NH3 adsorbed on Mo(111); detailed balance with unit sticking on optB88-vdW//rev-vdW-DF2 (remark: the same calculation in rev-vdW-DF2 missed its lab check on binding energies); log10 k_des (s⁻¹) at 200 °C 4.3; log10 k_des (s⁻¹) at 300 °C 6.1; log10 k_des (s⁻¹) at 400 °C 7.3